We ran r2SCAN with HSE06 band edges on a S_O center in Tl2I3O9 (space group P-1) (site 2i at 0.41 0.2 0.41, in equilibrium with the phases into which the crystal would decompose) (remark: further charges may be stable) and found that its formation energy with Fermi level in mid gap is 7.57 eV.
We ran r2SCAN on the (001) face of Y15LaO24 (space group C2) (terminated by YO2 over O, 2 Y, YO3 and YO2, from the bulk band edges) and found that its electron affinity is 0.74 eV.
When the (20-1) surface of KCr5S8 (space group C2/m) (ending in half a plane of K over CrS) is calculated with r2SCAN, the outer atoms move out from slab middle (K) is -0.51 Å.
When a V_Ca center in double perovskite ScCa2SbO6 (in the growth that favours it most) is calculated with r2SCAN with HSE06 band edges (remark: further charges may be stable), the formation energy with Fermi level in mid gap is 0.95 eV.
We ran r2SCAN+rVV10 with HSE06 band edges on K vacancy in K3PaSn2S6 (space group C2/m) (site 4g at 0 0.32 0) and found that its transition level above valence band (0/-1) is 0.02 eV and its transition level below conduction band (0/-1) is 2.04 eV.
When the (11-1) face of V5Te8 (space group C2/m) (terminated by 2 Te over V2Te2) is calculated with r2SCAN+rVV10, the work function is 5.06 eV.
When vacancy-mediated O self-diffusion in WMgCa2O6 (space group P21/c) (ion charge: -2, path: the easiest) is calculated with HSE06 on a learned potential's paths, the migration barrier is 1.37 eV.
We ran HSE06 on a Cl_F center in ZrF4 (space group P21/c) (site 4e at 0.14 0.66 0.52) (remark: further charges may be stable) and found that its transition level above valence band (+4/+2) is 0.82 eV, its transition level below conduction band (+4/+2) is 7.02 eV, its transition level above valence band (+2/0) is 2.29 eV and its transition level below conduction band (+2/0) is 5.55 eV.
When a V_Mo center in ordered W0.25Mo0.75S2 (space group P-6m2) (site 2h at 1/3 2/3 0.25) is calculated with r2SCAN+rVV10 with HSE06 band edges, the zero phonon line (electron capture at charge -1) is 0.86 eV, the relaxation energy (electron capture at charge -1) is 0.18 eV, the mean phonon energy (electron capture at charge -1) is 10 meV, the lower bound on the Huang Rhys factor (electron capture at charge -1) is 18.4, the classical barrier to nonradiative capture (electron capture at charge -1) is 0.63 eV and the emission peak if radiative (electron capture at charge -1) is 0.67 eV.
We ran r2SCAN with HSE06 band edges on a W_Sb center in TiScSbO6 (space group P-31c) and found that its emission width at 300 K (hole capture at charge 0) is 0.69 eV.
We ran r2SCAN+rVV10 on a dilute Sn solute in 1T-PdTe2 (remark: it replaces Te; with a chemical potential of -0.3 eV for the replaced atom) and found that its heat of solution from its element is -0.36 eV.
When the (110) surface of DySb (space group Fm-3m) (ending in half a plane of DySb over DySb) is calculated with r2SCAN+rVV10, the surface energy is 1.14 J/m2.
When the (10-11) face of 2H delafossite AlAuO2 (terminated by O over Au (out of AuO) and Al, from the bulk band edges) is calculated with HSE06, the electron affinity is 4.07 eV.
When the Cu_Ga-Se_As associate in zinc-blende GaAs is calculated with HSE06, the binding energy (positive if they attract) (Cu_Ga(-1) + Se_As(+1) → Cu_Ga–Se_As(0)) is 0.64 eV and the binding energy (positive if they attract) (Cu_Ga(-2) + Se_As(+1) → Cu_Ga–Se_As(-1)) is 0.90 eV.
We ran r2SCAN on a neutral V_Zn center in chalcopyrite ZnGeP2 (Zn-rich) and found that its formation energy is 3.19 eV.
We ran r2SCAN on Ti4ScN5 (space group Immm) and found that its nearest neighbours (Ti–N) is 2.11 Å and its nearest neighbours (Sc–N) is 2.14 Å.